| formula | symmetry | system | method | remark | result |
|---|---|---|---|---|---|
| orthorhombic Pd5PtGeSi2 | Amm2, No. 38 | cadmium on the palladium site (site 3 of 3), 1 out of 20 | DFT (PBEsol) | - | density of electronic states g(E) within roughly 0.4 eV on either side of the Fermi level 0.181 states/eV per atom |
| monoclinic Sn2CuAs3 | Cc, No. 9 | - | optPBE-vdW | doubtful: it includes the strain energy of another functional's geometry | enthalpy of formation -0.04 eV per atom |
| ThPt2B2C | I4/mmm | (100) surface, 5.7 Å film | hybrid DFT (HSE06) | - | density of electronic states g(E) within roughly 0.2 eV on either side of the Fermi level 0.393 states/eV per atom |
| rhombohedral Cd4NaP3 (11-20) surface | R-3m, No. 166 | d_slab = 4.3 Å | DFT (r2SCAN) | - | calculated minimum vertical band gap 1.068 eV |